First-principles data

Crystal; Space group; Method; Remark; E_mix (ref. LaScNb2O8 and LaScTa2O8, both I-4) [meV atom⁻¹]
LaScTaNbO8; I-4; SevenNet-l3i5+D3(BJ) (machine-learned potential); doubtful: the cell and its end members may not have kept one structure; 0.769